First-principles data

r2SCAN meta-GGA predicts that Mg2CdTe3 (Cmc21) has an energy of formation of -0.89 eV/atom.
r2SCAN meta-GGA predicts that neutral v_O in V2SiO5 (I41/amd, No. 141) has a change of the net moment by a vacancy of 0.00 μB.